Relaxed structures from a DFT study of the gas-phase abstraction WBr5 + SiCl3 → WBr4 + SiBrCl3

They can include metastable forms and fragments. Learned potentials proposed many of the starting structures.

The products' complex (5 Br, 3 Cl, 1 Si and 1 W atoms, triplet), relaxed in ωB97X-D3(BJ):
10
pbc="F F F"
W -0.013 1.883 0.253
Br -2.076 0.886 -0.457
Br 0.998 1.163 2.3
Br 1.394 2.958 -1.365
Br 1.21 -0.354 -0.875
Br -1.001 3.895 1.13
Cl -1.305 -2.541 -1.753
Si 0.083 -2.199 -0.346
Cl -0.74 -2.013 1.469
Cl 1.449 -3.677 -0.356
